Relaxed structures from a DFT study of Au on Ga's site at the Ga core of the perfect 60° dislocation in GaAs (F-43m)

They can include metastable forms and reference structures, such as a clean host or a free molecule. Learned potentials proposed many of the starting structures, and made any amorphous part.

The defect in the dipole's cell (As288AuGa287, charge -1, net moment 1 μB), relaxed in r2SCAN:
576
Lattice="18.9511 -19.7375 -0.8986 22.6495 19.7375 0.508 0 0 16.0337" pbc="T T T"
As 24.778 -0.449 -0.229
As 23.01 -3.72 0.011
Ga 18.341 -2.877 -0.003
Ga 25.317 -2.883 0.021
Ga 23.175 -6.182 0.14
As 16.105 -3.747 0.085
As 20.643 -16.862 0.21
Ga 23.023 -16.028 0.206
As 23.188 -13.563 0.236
As 25.605 -10.283 0.23
Ga 20.925 -9.458 0.222
As 20.869 -6.998 0.162
As 27.954 -6.936 0.208
Ga 16.275 -6.185 0.223
As 30.333 -3.463 0.186
Ga 16.12 -16.036 0.272
As 16.275 -13.581 0.328
Ga 25.553 -12.771 0.25
Ga 18.578 -12.743 0.266
As 18.621 -10.287 0.266
Ga 27.953 -9.448 0.269
Ga 30.298 -6.003 0.266
Ga 14.085 -9.458 0.386
As 14.019 -7.04 0.39
Ga 11.644 -3.014 0.417
As 11.138 -0.639 0.384
As 11.803 -10.252 0.512
Ga 32.862 -2.742 0.492
Ga 9.474 -6.364 0.622
As 7.161 -7.043 0.726
As 9.47 -3.982 0.745
As 40.417 -0.436 0.664
As 33.507 -0.332 0.748
Ga 35.912 0.445 0.707
As 36.46 2.871 0.845
Ga 5.166 -2.855 0.876
Ga 1.189 0.441 1.048
Ga 32.227 4.061 0.998
Ga 34.475 7.087 0.96
As 5.705 -0.439 1.073
Ga 8.132 0.331 1.068
As 8.823 2.742 1.138
As 29.995 3.292 1.103
As 32.165 6.437 1.058
As 11.318 5.999 1.25
Ga 29.814 10.286 1.165
Au 30.235 0.871 1.327
Ga 11.361 3.449 1.265
Ga 13.655 6.92 1.326
Ga 27.565 7.085 1.25
As 13.659 9.44 1.274
As 27.521 9.506 1.264
Ga 16.003 10.271 1.348
Ga 25.329 13.591 1.341
Ga 25.475 3.724 1.403
As 18.411 6.15 1.408
As 25.323 6.177 1.352
Ga 20.719 6.978 1.404
As 20.672 9.441 1.376
Ga 22.978 10.277 1.352
As 23.027 12.735 1.38
As 16.06 12.759 1.353
Ga 18.42 13.556 1.396
As 25.499 16.043 1.42
As 14.448 -0.542 1.544
As 16.259 2.834 1.463
As 23.229 2.855 1.509
Ga 18.564 3.683 1.493
As 18.614 16.021 1.457
Ga 20.988 16.863 1.466
As 28.265 -0.495 1.744
Ga 16.679 0.385 1.668
Ga 23.622 0.41 1.747
As 21.362 -0.443 1.756
As 19.521 -3.718 2.024
Ga 21.797 -2.885 1.986
As 26.579 -3.717 2.064
Ga 14.934 -2.927 2.072
Ga 28.921 -2.836 2.111
Ga 19.533 -16.026 2.223
Ga 22.034 -12.743 2.241
As 22.084 -10.282 2.229
Ga 24.412 -9.474 2.224
As 17.422 -7.012 2.228
As 24.37 -7.007 2.16
Ga 19.7 -6.172 2.159
Ga 26.692 -6.176 2.188
As 17.198 -16.885 2.262
As 19.705 -13.569 2.263
Ga 15.183 -12.724 2.347
As 29.119 -10.325 2.293
Ga 17.486 -9.458 2.277
As 31.473 -6.896 2.306
As 15.203 -10.289 2.376
Ga 12.871 -6.258 2.414
As 12.75 -3.846 2.401
Ga 10.64 -9.513 2.541
Ga 33.849 -6.122 2.453
As 34.004 -3.638 2.504
As 10.614 -7.115 2.599
Ga 36.438 -2.863 2.567
As 36.965 -0.433 2.696
Ga 39.346 0.419 2.682
Ga 32.394 0.783 2.683
Ga 6.072 -6.204 2.755
Ga 8.459 -3.092 2.792
As 6.156 -3.773 2.855
Ga 35.454 3.795 2.868
As 35.543 6.221 2.943
As 2.265 -0.415 3.046
As 33.163 3.101 2.981
As 9.048 -0.725 3.095
Ga 4.644 0.436 3.075
As 5.203 2.862 3.107
Ga 7.653 3.618 3.137
Ga 28.805 3.87 3.145
Ga 30.995 7.124 3.09
As 30.965 9.527 3.148
As 7.76 6.109 3.161
As 28.725 6.295 3.225
Ga 10.141 6.886 3.233
As 12.672 2.705 3.308
As 24.117 9.45 3.348
Ga 12.488 10.315 3.257
Ga 26.394 10.312 3.282
As 26.423 12.747 3.33
Ga 13.149 0.235 3.427
As 26.636 2.883 3.401
Ga 14.995 3.634 3.424
As 14.883 6.12 3.355
As 21.89 6.155 3.413
Ga 17.212 6.964 3.398
Ga 24.173 6.996 3.359
As 17.181 9.442 3.361
Ga 19.511 10.261 3.38
As 19.57 12.728 3.397
Ga 21.899 13.562 3.394
Ga 24.427 16.889 3.44
As 19.776 2.856 3.522
Ga 22.055 3.697 3.493
As 22.092 16.021 3.459
As 17.9 -0.446 3.722
Ga 20.161 0.407 3.717
Ga 27.112 0.455 3.661
As 24.858 -0.434 3.777
As 23.016 -3.714 4.02
Ga 18.338 -2.881 4.007
Ga 25.323 -2.877 4.016
Ga 23.179 -6.177 4.149
As 16.102 -3.753 4.094
As 20.644 -16.861 4.219
Ga 23.024 -16.028 4.215
As 23.188 -13.562 4.245
As 25.605 -10.283 4.239
Ga 20.926 -9.456 4.232
As 20.872 -6.996 4.172
As 27.954 -6.936 4.214
Ga 16.269 -6.193 4.232
As 30.328 -3.459 4.189
Ga 16.117 -16.037 4.277
As 16.274 -13.581 4.337
Ga 25.553 -12.771 4.26
Ga 18.577 -12.743 4.275
As 18.623 -10.287 4.277
Ga 27.953 -9.448 4.28
Ga 30.297 -5.999 4.28
Ga 14.07 -9.476 4.395
As 14.012 -7.054 4.399
Ga 11.644 -3.014 4.427
As 11.138 -0.639 4.393
As 11.786 -10.282 4.522
Ga 32.856 -2.708 4.487
Ga 9.473 -6.365 4.631
As 7.16 -7.044 4.736
As 40.424 -0.439 4.673
As 33.413 -0.265 4.669
Ga 35.855 0.452 4.683
As 9.47 -3.982 4.754
As 36.456 2.868 4.847
Ga 5.166 -2.856 4.885
Ga 32.141 3.982 5.017
Ga 34.445 7.049 4.97
As 5.705 -0.439 5.082
Ga 8.132 0.331 5.076
Ga 1.193 0.441 5.056
As 8.823 2.742 5.147
As 32.132 6.371 5.073
As 29.908 3.125 5.166
Ga 27.573 7.072 5.241
Ga 29.814 10.286 5.175
Ga 11.361 3.449 5.274
As 11.318 5.999 5.259
Ga 13.655 6.921 5.335
As 13.659 9.441 5.283
As 27.524 9.495 5.266
Ga 25.481 3.717 5.4
As 18.411 6.15 5.416
As 25.328 6.171 5.356
Ga 20.72 6.977 5.412
As 20.672 9.44 5.385
Ga 16.003 10.27 5.356
Ga 22.978 10.275 5.359
As 23.027 12.734 5.388
As 16.062 12.758 5.36
Ga 18.421 13.556 5.404
Ga 25.329 13.589 5.351
As 25.499 16.042 5.429
As 16.26 2.834 5.472
As 23.233 2.853 5.509
Ga 18.566 3.683 5.501
As 18.614 16.021 5.464
Ga 20.988 16.861 5.473
As 14.448 -0.543 5.554
Ga 16.679 0.384 5.678
Ga 23.64 0.41 5.731
As 21.376 -0.442 5.757
As 28.287 -0.366 5.77
As 19.522 -3.717 6.033
Ga 21.799 -2.884 5.993
As 26.608 -3.661 6.069
Ga 14.934 -2.928 6.08
Ga 28.955 -2.77 6.122
Ga 30.271 0.91 6.054
Ga 19.533 -16.024 6.231
Ga 22.039 -12.736 6.249
As 22.093 -10.271 6.238
Ga 24.424 -9.455 6.232
As 17.421 -7.013 6.236
As 24.39 -6.981 6.169
Ga 19.699 -6.172 6.168
Ga 26.718 -6.139 6.192
As 17.197 -16.884 6.267
As 19.709 -13.565 6.272
As 29.12 -10.324 6.303
Ga 17.482 -9.46 6.285
As 31.475 -6.892 6.314
Ga 15.178 -12.729 6.355
As 15.198 -10.294 6.384
Ga 12.87 -6.262 6.422
As 12.75 -3.849 6.409
Ga 10.638 -9.518 6.549
Ga 33.849 -6.111 6.454
As 34.004 -3.623 6.496
As 10.613 -7.119 6.608
Ga 36.439 -2.857 6.571
As 36.943 -0.423 6.674
Ga 39.332 0.421 6.676
Ga 6.071 -6.206 6.764
Ga 8.457 -3.093 6.801
Ga 32.564 0.727 6.783
As 6.155 -3.774 6.864
Ga 35.457 3.789 6.872
As 33.169 3.086 6.99
As 35.538 6.213 6.953
As 9.046 -0.726 7.103
As 2.265 -0.414 7.055
Ga 4.645 0.437 7.084
As 5.205 2.863 7.115
Ga 7.654 3.619 7.146
Ga 30.996 7.12 7.102
Ga 28.772 3.912 7.184
As 7.761 6.109 7.17
As 28.717 6.319 7.239
Ga 10.142 6.887 7.243
As 30.964 9.522 7.157
As 12.672 2.705 7.316
Ga 12.49 10.317 7.267
Ga 26.398 10.3 7.288
As 26.424 12.739 7.337
Ga 13.146 0.234 7.435
As 26.612 2.907 7.432
Ga 14.995 3.634 7.432
As 14.883 6.12 7.363
As 21.893 6.153 7.42
Ga 17.212 6.964 7.406
Ga 24.176 6.993 7.364
As 17.181 9.442 7.369
As 24.118 9.447 7.354
Ga 19.511 10.261 7.388
As 19.569 12.728 7.405
Ga 21.899 13.561 7.402
Ga 24.425 16.891 7.447
As 19.781 2.855 7.529
Ga 22.061 3.695 7.499
As 22.092 16.021 7.467
As 17.908 -0.446 7.728
Ga 20.172 0.407 7.721
Ga 27.062 0.489 7.725
As 24.836 -0.435 7.788
As 23.021 -3.709 8.028
Ga 18.339 -2.88 8.015
Ga 25.33 -2.872 8.03
As 16.102 -3.753 8.102
As 20.644 -16.861 8.225
Ga 23.024 -16.026 8.222
As 25.609 -10.276 8.247
Ga 20.928 -9.453 8.239
As 20.876 -6.992 8.179
As 27.96 -6.922 8.223
Ga 16.268 -6.194 8.24
Ga 23.183 -6.172 8.157
As 30.34 -3.437 8.204
Ga 16.118 -16.037 8.286
As 16.274 -13.581 8.345
As 23.19 -13.559 8.252
Ga 25.555 -12.767 8.268
Ga 18.578 -12.742 8.283
As 18.624 -10.285 8.284
Ga 27.956 -9.44 8.287
Ga 30.302 -5.99 8.287
Ga 14.068 -9.479 8.404
As 14.011 -7.056 8.408
Ga 11.643 -3.016 8.434
As 11.137 -0.641 8.401
As 11.784 -10.286 8.53
Ga 32.879 -2.735 8.505
Ga 9.472 -6.368 8.639
As 7.16 -7.047 8.744
As 40.411 -0.435 8.675
As 33.506 -0.316 8.743
Ga 35.909 0.443 8.705
As 9.469 -3.985 8.762
Ga 5.165 -2.854 8.892
As 36.458 2.869 8.857
Ga 32.138 3.967 9.03
Ga 34.442 7.044 8.98
As 5.705 -0.438 9.09
Ga 8.132 0.332 9.085
Ga 1.186 0.442 9.062
As 32.13 6.359 9.082
As 8.824 2.743 9.155
As 29.896 3.128 9.186
Ga 29.813 10.281 9.184
Ga 11.362 3.449 9.282
As 11.319 6 9.267
Ga 13.656 6.921 9.343
Ga 27.571 7.067 9.268
As 13.66 9.442 9.292
As 27.524 9.491 9.28
Ga 25.466 3.733 9.436
As 18.412 6.149 9.423
As 25.321 6.18 9.372
Ga 20.72 6.977 9.419
As 20.672 9.44 9.391
Ga 16.003 10.275 9.363
Ga 22.978 10.273 9.366
As 23.027 12.733 9.395
As 16.06 12.765 9.365
Ga 18.421 13.56 9.411
Ga 25.327 13.593 9.353
As 25.498 16.044 9.435
As 16.262 2.833 9.478
As 23.226 2.856 9.526
Ga 18.568 3.682 9.508
As 18.613 16.025 9.469
Ga 20.987 16.864 9.48
As 14.447 -0.543 9.559
Ga 16.678 0.384 9.682
As 21.377 -0.441 9.769
As 28.279 -0.357 9.798
Ga 23.64 0.416 9.756
As 19.524 -3.716 10.041
Ga 21.801 -2.882 10.003
As 26.61 -3.656 10.082
Ga 14.933 -2.929 10.088
Ga 28.956 -2.766 10.139
Ga 30.271 0.911 10.072
Ga 19.537 -16.023 10.238
As 22.095 -10.269 10.245
Ga 24.425 -9.453 10.241
As 17.422 -7.013 10.244
As 24.392 -6.977 10.178
Ga 19.7 -6.171 10.175
Ga 26.72 -6.135 10.203
As 17.202 -16.884 10.274
As 19.711 -13.564 10.279
Ga 22.04 -12.734 10.257
As 29.12 -10.32 10.31
Ga 17.483 -9.459 10.293
As 31.476 -6.889 10.324
Ga 15.179 -12.729 10.364
As 15.199 -10.294 10.393
Ga 12.869 -6.262 10.43
As 12.749 -3.849 10.417
Ga 33.853 -6.119 10.468
As 34.01 -3.634 10.521
Ga 10.638 -9.52 10.558
As 10.612 -7.121 10.616
Ga 36.445 -2.861 10.584
As 36.96 -0.43 10.704
Ga 39.343 0.42 10.694
Ga 6.071 -6.201 10.77
Ga 8.458 -3.091 10.808
Ga 32.565 0.733 10.786
As 6.155 -3.771 10.871
Ga 35.457 3.789 10.882
As 33.168 3.088 11.007
As 35.538 6.213 10.963
As 9.048 -0.724 11.111
As 2.262 -0.414 11.06
Ga 4.643 0.437 11.091
As 5.204 2.864 11.123
Ga 30.996 7.113 11.114
Ga 7.653 3.619 11.153
Ga 28.786 3.882 11.246
As 7.761 6.111 11.178
Ga 10.142 6.889 11.25
As 30.964 9.517 11.165
As 12.674 2.705 11.324
As 28.722 6.3 11.259
Ga 12.49 10.319 11.274
Ga 26.389 10.319 11.288
As 26.421 12.753 11.341
Ga 13.149 0.235 11.443
Ga 14.996 3.634 11.439
As 14.884 6.12 11.37
As 21.888 6.156 11.43
Ga 17.213 6.965 11.413
Ga 24.17 6.996 11.382
As 17.182 9.443 11.375
As 24.115 9.45 11.364
Ga 19.512 10.262 11.396
As 19.57 12.729 11.412
Ga 21.899 13.563 11.409
As 19.778 2.856 11.54
As 26.61 2.909 11.455
Ga 22.057 3.699 11.517
As 22.091 16.022 11.474
Ga 24.426 16.89 11.455
As 17.9 -0.447 11.733
Ga 20.16 0.407 11.726
As 24.845 -0.43 11.807
Ga 27.078 0.497 11.773
As 23.021 -3.708 12.037
Ga 18.338 -2.881 12.022
Ga 25.329 -2.867 12.045
As 16.101 -3.753 12.109
As 20.644 -16.86 12.235
Ga 23.024 -16.026 12.231
Ga 20.929 -9.452 12.247
As 20.876 -6.992 12.187
As 27.958 -6.923 12.233
Ga 16.267 -6.194 12.247
Ga 23.184 -6.171 12.166
As 30.334 -3.438 12.218
Ga 16.126 -16.037 12.291
As 23.19 -13.56 12.261
Ga 25.555 -12.767 12.276
Ga 18.581 -12.741 12.29
As 18.625 -10.285 12.291
As 25.608 -10.277 12.255
Ga 27.955 -9.44 12.296
Ga 30.3 -5.991 12.298
As 16.278 -13.581 12.351
Ga 14.066 -9.48 12.412
As 14.011 -7.057 12.415
Ga 11.644 -3.013 12.442
As 11.139 -0.638 12.409
As 11.783 -10.29 12.538
Ga 32.868 -2.734 12.519
Ga 9.474 -6.363 12.646
As 7.16 -7.039 12.749
As 40.421 -0.437 12.688
Ga 35.891 0.443 12.72
As 9.47 -3.981 12.769
As 33.474 -0.308 12.757
Ga 5.165 -2.854 12.901
As 36.468 2.866 12.859
Ga 34.437 7.038 12.99
As 5.704 -0.438 13.097
Ga 8.132 0.331 13.092
Ga 1.192 0.442 13.072
Ga 32.115 3.95 13.05
As 32.126 6.346 13.093
As 8.823 2.742 13.163
As 29.906 3.043 13.232
Ga 29.813 10.291 13.187
Ga 11.362 3.449 13.289
As 11.318 5.999 13.274
Ga 27.553 7.107 13.254
As 13.66 9.439 13.298
As 27.516 9.521 13.275
As 18.411 6.151 13.432
As 25.322 6.175 13.382
Ga 13.656 6.919 13.35
Ga 20.719 6.978 13.43
As 20.672 9.441 13.401
Ga 16.005 10.269 13.372
Ga 22.977 10.278 13.376
As 23.026 12.736 13.404
As 16.063 12.757 13.376
Ga 18.422 13.556 13.421
Ga 25.328 13.591 13.365
As 25.498 16.044 13.444
As 16.26 2.834 13.487
As 23.228 2.86 13.538
Ga 18.565 3.684 13.518
Ga 25.479 3.72 13.474
As 18.615 16.021 13.483
Ga 20.99 16.862 13.49
As 14.449 -0.541 13.569
Ga 16.68 0.386 13.692
As 21.358 -0.444 13.769
As 28.284 -0.351 13.838
Ga 23.614 0.416 13.756
As 19.52 -3.717 14.048
Ga 21.797 -2.884 14.01
As 26.607 -3.659 14.093
Ga 14.935 -2.926 14.096
Ga 19.534 -16.024 14.248
Ga 24.423 -9.456 14.25
As 24.389 -6.981 14.186
Ga 19.699 -6.172 14.183
Ga 26.716 -6.138 14.215
Ga 28.95 -2.757 14.154
As 17.198 -16.884 14.286
As 19.709 -13.565 14.288
Ga 22.039 -12.736 14.266
As 22.093 -10.271 14.254
As 29.119 -10.325 14.317
Ga 17.485 -9.458 14.3
As 17.421 -7.012 14.251
As 31.475 -6.899 14.329
Ga 15.186 -12.725 14.369
As 15.203 -10.289 14.4
Ga 12.872 -6.257 14.437
As 12.751 -3.845 14.425
Ga 33.85 -6.123 14.475
As 34.007 -3.64 14.528
Ga 30.204 0.927 14.502
Ga 10.641 -9.51 14.563
As 10.615 -7.112 14.622
Ga 36.441 -2.862 14.594
As 36.957 -0.43 14.711
Ga 39.342 0.42 14.7
Ga 6.072 -6.203 14.779
Ga 8.458 -3.091 14.817
Ga 32.596 0.732 14.834
As 6.156 -3.772 14.88
Ga 35.48 3.793 14.884
As 33.2 3.094 15.008
As 35.548 6.219 14.97
As 9.047 -0.725 15.119
As 2.265 -0.414 15.071
Ga 4.644 0.436 15.101
As 5.204 2.863 15.131
Ga 30.99 7.131 15.111
Ga 7.653 3.618 15.161
Ga 28.777 3.973 15.19
As 7.761 6.109 15.186
As 28.697 6.371 15.24
As 30.966 9.534 15.168
As 12.672 2.705 15.333
Ga 10.141 6.886 15.257
Ga 12.49 10.313 15.28
Ga 26.394 10.31 15.306
Ga 14.995 3.634 15.448
As 14.883 6.12 15.379
As 21.891 6.156 15.439
Ga 17.212 6.964 15.423
Ga 24.173 7.001 15.387
As 17.182 9.442 15.386
As 24.115 9.453 15.373
Ga 19.511 10.262 15.405
As 19.57 12.728 15.423
As 26.423 12.747 15.354
Ga 21.899 13.562 15.419
Ga 13.149 0.235 15.451
As 19.775 2.857 15.548
As 26.647 2.875 15.469
Ga 22.054 3.697 15.526
As 22.092 16.022 15.485
Ga 24.426 16.89 15.465
As 17.904 -0.443 15.745
Ga 20.166 0.41 15.739
Ga 27.021 0.41 15.788
